crystal	space group	functional	average volume per atom [Å³/atom]
GeZrO3	Pm-3m	MACE-MPA-0 (machine-learned potential)	14.3